DFT results

When an Ag2CdSnTe3S(130) slab (Cm) is calculated with DFT-r2SCAN, the specific surface energy is 0.32 J m-2.